Ba3Br5Cl in Amm2 | HSE (remark: doubtful: it includes the strain energy of another functional's geometry) | energy of mixing from BaBr2 and BaCl2 in the P-62m structure: 20.26 meV/atom
YCuSnSe2S in Cc | GGA-PBEsol | hole mass (harmonic mean over directions): 0.848 m_e | highest zone-centre vibration of the computed cell: 268.7 cm⁻¹ | energy of mixing from YCuSnS3 and YCuSnSe3 in the Ama2 structure: 3.585 meV/atom
Ag4RhCu in I422 | HSE | energy of formation: 0.24 eV/atom
Al1 Ga1 Nb2 Sb2 in P$\bar{4}$m2, no. 115 | DFT-LDA | volume: 18.6 Å³/atom